Computed values

Ti3TaIn2 (space group P4/mmm), under an applied pressure of 10 GPa by SCAN+rVV10 -> density of states within about 0.2 eV of the Fermi level 0.585 states/eV per atom
LaNiO4 (space group P-1), uniaxial strain ε = +1% along [001] by PBEsol+SOC -> density of states within about 0.2 eV of the Fermi level 0.528 states/eV per atom, largest spin moment on one atom 0.505 μB, largest orbital moment on one atom, in size 0.075 μB
CrReNi8 (space group P4/m) by DFT-PBEsol -> density of states within about 0.2 eV of the Fermi level 1.040 states/eV per atom, shear modulus (Hill average) 121.8 GPa, Young's modulus (Hill average) 316.6 GPa, elastic constant C11 393.2 GPa, elastic constant C12 179.6 GPa, elastic constant C13 215.1 GPa
Ta3Mo5 (space group Fmmm) by DFT-HSE06 -> density of states within about 0.2 eV of the Fermi level 0.412 states/eV per atom
Zr2Au3 (space group P4/nmm) by vdW-DF-cx -> density of states within about 0.2 eV of the Fermi level 0.471 states/eV per atom
Sc2AuGa3 (space group P3m1) by DFT-HSE06 -> density of states within about 0.2 eV of the Fermi level 0.179 states/eV per atom
Mn2B (space group I4/mcm), under an applied pressure of 8 GPa by HSE12s -> density of states within about 0.2 eV of the Fermi level 0.458 states/eV per atom
Ca2HfZrSbP3 (space group Pm) by DFT (LDA) -> density of states within about 0.2 eV of the Fermi level 0.192 states/eV per atom
BeCu2PbSe4 (space group I-42m) by DFT-r2SCAN -> density of states within about 0.2 eV of the Fermi level 0.361 states/eV per atom
CuPd2Sn (space group Fm-3m), fixed HfPd2Sn cell by r²SCAN-L -> density of states within about 0.2 eV of the Fermi level 0.448 states/eV per atom, mean Fermi velocity 8.109 10⁵ m/s
RuB (space group P-6m2) by DFT-r2SCAN -> density of states within about 0.2 eV of the Fermi level 0.261 states/eV per atom, mean Fermi velocity 7.023 10⁵ m/s, Drude plasma energy (mean over directions) 5.981 eV, Drude plasma energy (in the basal plane) 6.825 eV, Drude plasma energy (along c) 3.762 eV, resistivity times mean free path, ρλ (mean over directions) 10.34 10⁻¹⁶ Ω m²
ZrNiCuAl (space group P-6m2) by DFT-PBEsol -> density of states within about 0.2 eV of the Fermi level 0.624 states/eV per atom, shear modulus (Hill average) 70.06 GPa, Young's modulus (Hill average) 182.0 GPa, elastic constant C11 257.7 GPa, elastic constant C12 105.2 GPa, elastic constant C13 94.43 GPa
SrAg2Ga (space group R-3m), uniaxial strain ε = +0.8% along [1-100] by DFT-r2SCAN -> density of states within about 0.2 eV of the Fermi level 0.469 states/eV per atom, mean Fermi velocity 7.036 10⁵ m/s, energy relative to the unstrained cell 0.322 meV/atom, uniaxial stress, positive in tension 0.624 GPa
SrPt2Zn3 (space group P6/mmm) by WC -> density of states within about 0.2 eV of the Fermi level 0.358 states/eV per atom
TaRhZn2 (space group P4mm) by HSE12 -> density of states within about 0.2 eV of the Fermi level 0.164 states/eV per atom, mean Fermi velocity 3.774 10⁵ m/s
GaY2BP4 (space group Pm) by rev-vdW-DF2 -> density of states within about 0.2 eV of the Fermi level 0.193 states/eV per atom
Ta2SiGe (space group P2/m) by DFT-PBEsol -> density of states within about 0.2 eV of the Fermi level 0.415 states/eV per atom, mean Fermi velocity 7.546 10⁵ m/s, shear modulus (Hill average) 80.82 GPa, Young's modulus (Hill average) 211.4 GPa, Poisson's ratio (Hill average) 0.308, longitudinal speed of sound in a polycrystal 4.914 km/s
Ca2Pt2Ga (space group Immm) by TPSS -> density of states within about 0.2 eV of the Fermi level 0.426 states/eV per atom
MnPt5 (space group Cmmm), +2% biaxial strain parallel to (010), zero out-of-plane strain by DFT-r2SCAN -> density of states within about 0.2 eV of the Fermi level 0.811 states/eV per atom, spin polarisation near the Fermi level 20.14 %, largest spin moment on one atom 4.229 μB, mean in-plane stress, positive in tension 9.345 GPa
SrMgIn4Pd2 (space group Immm) by DFT (LDA) -> density of states within about 0.2 eV of the Fermi level 0.382 states/eV per atom
L10 NbIr by N12 -> density of states within about 0.2 eV of the Fermi level 0.820 states/eV per atom, mean Fermi velocity 6.083 10⁵ m/s
Ag3InCu2Sn2 (space group Amm2), fixed Ag3AuCu2Sn2 cell by HISS (remark: doubtful: differences from other cells or methods may come from unequal k-meshes, smearings or other settings) -> density of states within about 0.2 eV of the Fermi level 0.222 states/eV per atom
LaAu5 (space group F-43m) by r²SCAN+rVV10 -> density of states within about 0.2 eV of the Fermi level 0.503 states/eV per atom
AlW4 (space group I4/m) by SG4 -> density of states within about 0.2 eV of the Fermi level 0.481 states/eV per atom